First-principles data

1. Ca5B3O9F (Cm): DFT-r2SCAN shortest distance from F to its first shell of neighbours 2.365 Å, longest distance from F to its first shell of neighbours 2.459 Å
2. C22F14 (P21/c): HSE06+D3 shortest distance from F to its first shell of neighbours 1.326 Å, longest distance from F to its first shell of neighbours 1.337 Å
3. triclinic C18H10F2N2O4 (P-1), at p = 1 GPa: r2SCAN+D3(BJ) (remark: doubtful: two programs disagree under rVV10) shortest distance from F to its first shell of neighbours 1.341 Å, longest distance from F to its first shell of neighbours 1.341 Å